the RPA on formation and cohesion (on r2SCAN's orbitals) gives LiVN2 (Pna21, No. 33) a formation energy in the random phase approximation of -0.75 eV/atom.